Calculated properties

1. Mo(CO)6 adsorbed on hydroxylated monoclinic HfO2(-111), with 2.3 terminal OH, 2.3 bridging OH and 2.3 H2O per nm², coverage 0.76 per nm², intact: rev-vdW-DF2//r2SCAN+rVV10 (remark: not checked against measurements) adsorption energy (negative if bound) -0.48 eV